First-principles data

| Formula | Symmetry | Case | Method | Remark | Result |
|---|---|---|---|---|---|
| bilayer of GaSe-type GaInS2 (S-Ga-In-S from the bottom) on SnS2 midway between AbC AccA and AbC BaaB stacking | - | stacking sequence read from the bottom up, capital letters denote anions, lattice-matched by strain | r²SCAN+rVV10 | not checked against measurements | energy relative to AbC AccA stacking 16.98 meV per unit cell; vertical distance between the nearest atomic planes of adjacent layers 3.227 Å; electrostatic potential difference (vacuum above minus vacuum below) -409.9 mV |
| rhombohedral YOF | R-3m | K on Y's site | r²SCAN | this charge state isn't settled | shortest K–F separation, defect charge +3 2.50 Å; displacement of K from the lattice site in charge state +3 0.10 Å |
| TaN (tantalum(III) nitride) | P-6m2, No. 187 | isolated 1.3 nm thick (0001) slab, 9 atomic planes, Ta termination on each side, ordered O adsorption on the top surface at 6.7 atoms nm⁻² | r²SCAN | not checked against measurements; for the clean film: magnetic here, unlike the bulk, perhaps spuriously; for the clean film: not relaxed again in its lowest spin state | adsorption energy per O atom relative to ½ O2 (negative = bound, no ZPE) -5.69 eV |
| formation of Si(CH3)(OC(CF3)(CHC(CF3)(O)))* and CH3* from Si(CH3)2(OC(CF3)(CHC(CF3)(O)))* on the Cu(111) slab | - | - | RPBE//rev-vdW-DF2 | not checked against measurements | reaction energy relative to isolated adsorbed species, without coadsorbate interactions 0.82 eV |
| hydrogenated amorphous SiCN with 21 atomic percent hydrogen (simulated as Si46N32C26H28) | - | reaction Si-H + H2 → Si-H + H2 of one molecule with one Si-H bond, one representative site: d(Si–H) = 1.49 Å, attacked Si neighbors 1 H + 2 N + 1 C, leaving H neighbors 1 Si | transition-state theory on r²SCAN+rVV10 | not checked against measurements; the glass is a bond-switching model; other bonds change too; no tunnelling or back reaction | base-10 logarithm of the ZPE-inclusive rate prefactor in s⁻¹ at 25 °C 9.8; base-10 logarithm of the ZPE-inclusive rate prefactor in s⁻¹ at 400 °C 9.6; base-10 logarithm of the ZPE-inclusive rate prefactor in s⁻¹ at 900 °C 9.4 |
| wurtzite AlN | P63mc | Mg on Al's site next to Mg on Al's site, charge -1, spin 1/2, about Cs symmetry, nucleus: N with 4 Al at 1.88 to 1.90 Å, 2.94 Å from the atom with the most spin, mean of 2 alike | DD-PBE0 on HSE06 geometries | - | ¹⁴N isotropic hyperfine coupling constant 1.28 MHz; nitrogen-14 anisotropic hyperfine parameter (A∥ − a)/2 1.59 MHz; ¹⁴N NQCC 0.12 MHz; Voronoi spin population of the atom 0.026 electrons |
| bare W(110) surface | - | Co atom (in C11H10Co2O5; bonded to 4 C and Co, and to 2 W of the surface) of the adsorbed product of the step CCTBA → CO* + C11H10Co2O5* (CCTBA dissociates at its Co-C bond), adsorbed at an areal density of 0.88/nm² | r²SCAN+rVV10 | the product may have lower forms | length of the shortest cobalt–carbon bond 1.90 Å; longest Co–C bond length 1.94 Å; Co–Co bond length 2.52 Å; shortest Co–W bond length to the surface 2.42 Å; longest Co–W bond length to the surface 2.68 Å; perpendicular height above the outermost heavy atom of the adsorbate-free substrate 1.9 Å |
| the aqueous conversion of [Mg(C5H7O2)(OH)(H2O)3] (octahedral, singlet, ligand bound by 2 carbonyl O) to [Mg(C5H7O2)(OH)(H2O)] (tetrahedral, singlet, ligand bound by 2 carbonyl O) | - | balanced by liquid water; ligand, in any protonation state: acetylacetonate | LC-ωPBE-D3(BJ)/SMD//B3LYP-D4 with no outer waters | not checked against measurements | change in standard Gibbs free energy at 25 °C 6.9 kJ mol⁻¹ |
| α-aluminum(III) oxide | - | Cl-for-O substitution neighboring a F-for-O substitution, charge +1, spin 1/2, about C1 symmetry, nucleus: Cl with 4 Al at 2.17 to 2.30 Å, part of the defect, 3.86 Å from the atom with the most spin | DD-PBE0 on HSE06 geometries | this charge is never the stable one; the isotropic part lacks core polarization | isotropic part of the ³⁵Cl hyperfine interaction 36.7 MHz; anisotropic ³⁵Cl hyperfine parameter b (A∥ = a + 2b) 1.35 MHz |
| W2C (tungsten hemicarbide) | P-31m, No. 162 | Y-for-W substitution | PBEsol on r²SCAN geometries | not checked against measurements | solution energy of Y relative to bulk Y and bulk W 0.24 eV |
| ordered Ga0.75Al0.25P | P-43m, No. 215 | Cr-for-Al substitution, ordered phase of the alloy | HSE06 | a charge may not be stable; this method missed its lab check | lowest stable defect charge state -2 e |
| the aqueous cleavage of the Si-O bond of Si(C(CH3)3)(CH3)2-OSiH3 (a cluster model of a silylated oxide or low-k film) by H3PO4 | - | 3 further explicit waters, etchant at 1 mol/L, direct path with no adduct | r²SCAN-D4/SMD//B3LYP-D4 | this method missed its lab check; the change with temperature is unreliable | per-bond log10 TST rate (rate in s⁻¹) for 1 M etchant at T = 80 °C -8.3; per-bond log10 TST rate (rate in s⁻¹) for 1 M etchant at T = 160 °C -6.1 |
| amorphous Ga-Zn mixed oxide with a molar Ga-to-Zn ratio of 1:1 | - | O atom (bonded to 2 Ga and 2 Zn; 3.16 Å from the defect) at interstitial H (charge -1; as a hydroxyl; nearest metals Ga at 2.5 Å, Zn at 2.6 Å, Zn at 2.7 Å, Ga at 2.7 Å and Ga at 3.6 Å) | r²SCAN | such values missed their lab check; a learned potential made the glass; metals trap two of the electrons; includes a lasting rearrangement of the glass; the sign means little, as η is near 1 | ¹⁷O NMR quadrupolar coupling parameter C_Q -1.87 MHz; electric field gradient asymmetry parameter 0.95 |
| reaction Rh(acac)(cod)* → Rh(CH3C(O)CHC(CH2)O)(cod)* + H* on Rh(211) precovered with 5.6 CH3 per nm² | - | 1.78 nm² cell, acac: acetylacetonate, cod: 1,5-cyclooctadiene | harmonic transition-state theory on r²SCAN+rVV10//rev-vdW-DF2 | the same calculation in rev-vdW-DF2 missed its lab check on clean surfaces' barriers; the slab's lower magnetic state isn't used; may be too fast, as any rise to the separated fragments isn't counted | log10 kf(200 °C) in s⁻¹ 2.8; log10 kf(300 °C) in s⁻¹ 4.4; log10 kf(400 °C) in s⁻¹ 5.6; base-10 logarithm of the reaction probability per incident gas molecule at 300 °C, if not blocked by the layer -1.0 |
| slab of Si(110) whose top-layer atoms are each capped with one F | - | etch step (*Si)(*SiF)SiF2 + H2O(g) → (*Si)SiF2(OH) + *SiHF (H2O breaking the Si-Si chain bond; once the site has reacted with 1 F2), 1.25 nm² supercell | r²SCAN+rVV10 | not checked against measurements | energy change on adsorption of the intact reactant (negative if bound) -0.53 eV; reaction energy from separated reactants to product -0.91 eV; reaction energy ΔE at the best site identified (product minus isolated reactants) -0.99 eV |
| amorphous In-Ga mixed oxide with a molar In-to-Ga ratio of 1:1 | - | O atom (bonded to 2 In and 2 Ga; 2.81 Å from the defect) at an O vacancy holding one H (charge -1; as H on metal; the missing O was bonded to 2 In and 1 Ga; nearest metals Ga at 1.5 Å, In at 1.8 Å, In at 2.3 Å, Ga at 3.0 Å and Ga at 3.3 Å) | LAK on r²SCAN geometries | such values missed their lab check; a learned potential made the glass; it may ionize in a larger cell; metals trap two of the electrons, and in HSE06 such forms are almost never as stable as charge +1 | ¹⁷O NMR quadrupolar coupling parameter C_Q 3.94 MHz |